Computed values

Crystal	Symmetry	System	Method	Remark	Work function [eV]
uranium copper phosphide (UCu2P2)	P-3m1, #164	(11-20)-oriented surface, d_slab = 5.8 Å	DFT (LDA)	-	3.9
ZrPd2In	-	(110) film, about 7 Å thick, with Ga for the outermost In	BLYP	-	3.8
intermetallic Pd8ZnIn2	-	(110)-oriented film, thickness: approx. 12 Å, indexing: ordered cell	DFT-HSE06	-	4.4
intermetallic TaPd2 (100)	Immm, #71	d_slab = 7.1 Å	DFT-r2SCAN	-	4.4
intermetallic ZrNbMn4 (10-10)	P-3m1, #164	d_slab = 8.3 Å	DFT-PBEsol	doubtful	3.9
Sc2N	I41/amd	(001) surface, 4.7 Å film	DFT-PBEsol	-	2.8
Ba5Ag	P4/mmm	(110) surface, 8.8 Å film	DFT-r2SCAN	-	2.3
SrCu4Sn2	I4/mcm	(101) surface, 8.4 Å film	rev-vdW-DF2	-	4.0
scandium aluminum silicide (Sc2AlSi2)	P4/mbm, #127	(100)-oriented surface, d_slab = 19.6 Å	BLYP	-	2.8
intermetallic Nb2VAu (110)	P4/mmm, #123	d_slab = 4.6 Å	DFT-PBEsol	-	4.4
Ta2Mn3Si	P63/mmc	(10-10) surface, 4.2 Å film	DFT-HSE06	doubtful	4.4
zirconium gold germanide (Zr4AuGe)	P4/mcc, #124	(101)-oriented surface, d_slab = 6.3 Å	SCAN+rVV10	-	3.7
intermetallic Cu4Al3 (11-20)	R3m, #160	d_slab = 6.8 Å	HISS	-	4.3
TiNb3C2As2 (11-20)	P3m1, #156	d_slab = 8.2 Å	DFT-r2SCAN	-	4.1
intermetallic SrLa7 (100)	Immm, #71	d_slab = 7.4 Å	DFT-r2SCAN	-	2.7
ordered Ga0.5Al0.5Se	-	bismuth replacing selenium (BiSe) (next to 3 Ga) in a sheet, 25% Bi substitution	DFT-PBEsol	doubtful	5.0